[hybrid DFT (HSE06)] Cu₅Sc₅O₁₃(2 1 1) slab (space group No. 1), O-terminated, with O and 3 O beneath, from the bulk band edges: electron affinity (EA) = 4.91 eV
[r2SCAN with HSE06 band edges] cesium tetrafluoroantimonate(III) (CsSbF₄) (space group No. 55), vacant F site, on the 4g position, fractional coordinates 0.11, 0.72, 0: no. of unpaired electrons for defect charge +1 = 0.00, no. of unpaired electrons for defect charge 0 = 1, no. of unpaired electrons for defect charge -1 = 0.00
[DFT (r2SCAN)] CoInTiS₃(1 0 -2) slab (space group No. 11), terminated by S (out of TiS), with Ti (out of TiS) and InS beneath: outward displacement of the outermost S atoms relative to the slab centre = -0.04 Å
[r2SCAN+U+rVV10] K₂Co(CO₃)₂·4H₂O(1 0 -2) slab (space group No. 14), H-terminated, with K beneath, from the bulk band edges: electron affinity (EA) = 1.08 eV
[DFT (r2SCAN)] GdCu₂ (space group No. 74): shortest Cu–Cu bond length = 2.48 Å, shortest Gd–Cu distance = 2.96 Å
[r2SCAN with HSE06 band edges] CaMgSi2O6 (space group C2/c), Ca on Mg's site: E_ZPL (electron capture, initial charge +1) = 5.28 eV, Franck–Condon relaxation energy on electron trapping by the +1 charge state = 1.34 eV, average phonon energy for electron capture in charge state +1 = 78 meV, Huang–Rhys factor (lower bound) for electron capture in the +1 charge state = 17.3, classical electron capture barrier for charge state +1 = 2.89 eV, luminescence peak if a centre of charge +1 captures an electron radiatively = 3.94 eV
[r2SCAN+rVV10] SrSn₃Se₄(2 0 1) slab (space group No. 65), SrSn₃Se₄-terminated, with SrSn₃Se₄ beneath: surface energy σ = 0.34 J/m²
[r2SCAN+rVV10] scandium(III) telluride (Sc₂Te₃) (space group No. 70): shortest Sc–Te distance = 2.90 Å
[DFT (r2SCAN)] Ta₂MoO₆(1 1 0) slab (space group No. 12), O-terminated, with O and Ta beneath, from the bulk band edges: electron affinity (EA) = 4.09 eV
[DFT (r2SCAN)] SrSiₓGe₁₋ₓO₃ (x = 0.75) (space group No. 15), substitutionally disordered alloy: volume per atom = 15.2 Å^3/atom
[DFT (r2SCAN)] InGaZnO4 (space group P2/m), Al on Ga's site next to a vacancy of Zn, an ordered alloy (remark: Al_Ga–v_Zn can rearrange into a lower defect): metastable (-/2-) level relative to the valence band maximum = 0.51 eV
[r2SCAN+rVV10 with HSE06 band edges] SrIn2P2 (space group P63/mmc), O on P's site, in the growth that favours it most: defect formation energy at the valence band maximum (q = -1) = 2.61 eV, defect formation energy at the valence band maximum (q = -2) = 3.61 eV, defect formation energy at the valence band maximum (q = -3) = 4.51 eV
[r2SCAN with HSE06 band edges] Tb₃CuSiSe₇ (space group No. 173), N dopant on a Se site, Wyckoff position 6c at (0.1, 0.58, 0.74), growth conditions giving the defect its lowest formation energy (remark: further charges may be stable): formation energy for EF in the middle of the band gap = 2.06 eV
[DFT (r2SCAN)] LiDyP4O12 (space group C2/c), (001) surface, ending in O over 2 O, from the bulk band edges (remark: 4f levels left out): electron affinity (EA) = 1.32 eV
[DFT (r2SCAN)] Ca₂Au₂Pb(1 0 0) slab (space group No. 127), Au-terminated, with Ca beneath: work function φ = 3.56 eV
[r2SCAN with HSE06 band edges] SrMg₂S₃ (space group No. 164), Mg antisite on the Sr site, under the most favorable growth conditions for the defect: defect formation energy at the valence band maximum (q = +2) = -0.57 eV, defect formation energy at the valence band maximum (q = +1) = -0.32 eV, defect formation energy at the valence band maximum (q = 0) = -0.01 eV
[DFT (r2SCAN)] Y4Zr3O12 (space group P1), (12-3) surface, ending in Y4Zr3O12 over Y4Zr3O12: average surface energy = 1.36 J/m², filled surface-state position with respect to the VB maximum = 0.71 eV, lowest empty surface level below the bottom of the conduction band = 0.37 eV, half the trace of the mean surface stress tensor (tensile positive) = 1.3 N/m
[r2SCAN+rVV10] thulium nitrate (Tm(NO₃)₃) (space group No. 14), (1 0 1) facet, terminated by O (out of NO₃), with O (out of NO), a half layer of O, N (out of NO), TmO, NO₂ (out of NO₃) and NO₂ beneath: outward displacement of the outermost O atoms relative to the slab centre = -0.03 Å
[r2SCAN+rVV10] hexagonal Sb₂Te (space group No. 164), dilute solid solution of tantalum (remark: it replaces Sb): heat of solution ΔH_sol at the solubility limit = 1.32 eV, solute relaxation volume = -8.1 Å³ per solute atom, μ_solute = 1.0 Bohr magnetons
[DFT (r2SCAN)] CaCuF₄ (space group No. 140), Ca_Cu–Cu_Ca double antisite, charge: 0: close anti-site pair energy = 1.70 eV
[r2SCAN with HSE06 band edges] BaAgP3O9 (space group P212121), Sr on Ag's site, in the growth that favours it most (remark: further charges may be stable): formation energy for EF in the middle of the band gap = 1.77 eV
[PBE0] alpha-calcium fluoride, La dopant on a Ca site adjacent to an O dopant on a F site (remark: the host may rearrange around La_Ca–O_F(+2)): (2+/+) level relative to the valence band maximum = 2.03 eV
[r2SCAN+rVV10 with HSE06 band edges] SrLaAsSe (space group No. 160), vacant As site (remark: further charges may be stable): no. of unpaired electrons for defect charge +3 = 0.00, no. of unpaired electrons for defect charge +2 = 1, no. of unpaired electrons for defect charge +1 = 0.00
[DFT (r2SCAN)] Magnéli phase V₆O₁₁(1 0 2) slab, V₂O₂-terminated, with O beneath: on-site magnetic moment μ of the outermost V atoms = 1.25 Bohr magnetons